## Cs3AuI2 (P-3m1)
r2SCAN+rVV10 results
hot-electron cooling rate via polar phonon emission: 0.682 eV/ps
hot-electron effective mass: 0.666 m₀
Pekar factor 1/ε_∞ − 1/ε_0 for hot-carrier cooling: 0.1355